ωB97M-V/SMD//B3LYP-D4 with no outer waters run on aqueous [Ga(C2H7O7P2)(H2O)4]²⁺, octahedral, singlet, ligand bound by 2 phosphoryl O, protonated at alcohol O and phosphoryl O ×3; ligand, in any protonation state: 1-hydroxyethane-1,1-diphosphonate finished: lowest Wiberg bond order from Ga to the ligand's phosphoryl O = 0.45, highest Wiberg bond order from Ga to the ligand's phosphoryl O = 0.49, minimum Ga–water Wiberg bond order = 0.38, max. WBI(Ga–OH2) = 0.39